Cu3Au-type Pt3Pb, Cd_Pb, on 1 of 8 sublattice sites by rev-vdW-DF2 (remark: doubtful) => density of states within about 0.4 eV of the Fermi level 0.404 states/eV per atom
Ti6Ni7Ga16 intermetallic (space group Fm-3m), v_Ni^{0} (site 1 of 2), 29-atom supercell by PBEsol => density of states within about 0.4 eV of the Fermi level 0.499 states/eV per atom
ordered ZnS0.5Se0.5 (space group P63mc), (10-10) surface, 3.4-Å-thick slab by HSE06@PBE => calculated band gap 3.34 eV
Ag2GaSn intermetallic (space group P-6m2), (11-20) surface, 9.7-Å-thick slab by PBE => surface energy 0.32 J/m2